Computed values

Crystal; Symmetry; System; Theory; Result
(101)-oriented tetragonal Cu₄Pd₅ surface; No. 139; 10.1 Å thick film; r2SCAN; "mean nearest-neighbour (NN) spacing 2.563 Å; distance between the top and bottom atomic planes of the slab 8.826 Å; separation of the closest pair of atoms 2.491 Å"
Pd₅Sc₄Ca; -; (110) slab, ≈9-Å-thick layer with the outermost Ca substituted by La, indices in the ordered crystal's lattice basis; PBEsol; "mean nearest-neighbour (NN) spacing 2.712 Å; distance between the outermost atomic planes 7.626 Å; distance from a substituent to the closest unsubstituted atom of the slab 3.112 Å"
Co₂NbMg; -; (110) slab, thickness ~11 Å, Ga replacing the outermost Mg atoms; PBEsol; "mean nearest-neighbour (NN) spacing 2.481 Å; distance between the outermost atomic planes 8.537 Å; distance from a substituent to the closest unsubstituted atom of the slab 2.560 Å"
(100)-oriented tetragonal NbTa₇ surface; No. 139; 4.6 Å thick film; r2SCAN; "mean nearest-neighbour (NN) spacing 2.698 Å; distance between the top and bottom atomic planes of the slab 2.276 Å; separation of the closest pair of atoms 2.683 Å"
(101̄0)-oriented hexagonal AlAu₂Zr surface; No. 194; 3.8 Å thick film; r2SCAN; "mean nearest-neighbour (NN) spacing 2.697 Å; distance between the top and bottom atomic planes of the slab 3.108 Å; separation of the closest pair of atoms 2.668 Å"
(101̄1)-oriented rhombohedral Ta₃C₂ surface; No. 167; 9.0 Å thick film; r2SCAN; "mean nearest-neighbour (NN) spacing 2.119 Å; distance between the top and bottom atomic planes of the slab 7.884 Å; separation of the closest pair of atoms 2.038 Å"
MgRhPdZn; F-43m; (110) surface, 6.4 Å film; r2SCAN; "mean nearest-neighbour (NN) spacing 2.587 Å; distance between the top and bottom atomic planes of the slab 4.637 Å; separation of the closest pair of atoms 2.534 Å"
CdCl2-type nickel(IV) oxide; -; 2D form, layer number N = 1; HSE06+D3; "mean nearest-neighbour (NN) spacing 1.847 Å; distance between the outermost atomic planes 1.871 Å; unit-cell parameter a 2.758 Å"
(112̄0)-oriented rhombohedral Al₂Ag₂Co surface; No. 160; 7.0 Å thick film; r2SCAN; "mean nearest-neighbour (NN) spacing 2.583 Å; distance between the top and bottom atomic planes of the slab 5.929 Å; separation of the closest pair of atoms 2.279 Å"
(101)-oriented tetragonal Cu₂RhHf₃ surface; No. 123; 9.2 Å thick film; r2SCAN; "mean nearest-neighbour (NN) spacing 2.674 Å; distance between the top and bottom atomic planes of the slab 8.075 Å; separation of the closest pair of atoms 2.568 Å"
(010)-oriented monoclinic Hf₂S₃ surface; No. 12; 21.2 Å thick film; r2SCAN; "mean nearest-neighbour (NN) spacing 2.493 Å; distance between the top and bottom atomic planes of the slab 19.84 Å; separation of the closest pair of atoms 2.419 Å"
Sc5Co; C2/m; (100) surface, 10.1 Å film; r2SCAN; "mean nearest-neighbour (NN) spacing 2.745 Å; distance between the top and bottom atomic planes of the slab 8.278 Å; separation of the closest pair of atoms 2.579 Å"
(010)-oriented orthorhombic PdRh₅Mn₆ surface; No. 65; 12.7 Å thick film; PBEsol; "mean nearest-neighbour (NN) spacing 2.556 Å; distance between the top and bottom atomic planes of the slab 10.74 Å; separation of the closest pair of atoms 2.478 Å"
Mg₂BN₂Br; -; (010) slab, thickness ~10 Å, Al replacing the outermost B atoms; PBEsol; "mean nearest-neighbour (NN) spacing 1.831 Å; distance between the outermost atomic planes 8.646 Å; distance from a substituent to the closest unsubstituted atom of the slab 1.716 Å"
BiTaTi₂; -; (110) slab, thickness ~12 Å, Sb replacing the outermost Bi atoms; PBEsol; "mean nearest-neighbour (NN) spacing 2.779 Å; distance between the outermost atomic planes 10.38 Å; distance from a substituent to the closest unsubstituted atom of the slab 2.979 Å"
(100)-oriented tetragonal TiNaK₂OF₅ surface; No. 107; 5.9 Å thick film; HSE06; "mean nearest-neighbour (NN) spacing 2.079 Å; distance between the top and bottom atomic planes of the slab 5.137 Å; separation of the closest pair of atoms 1.695 Å"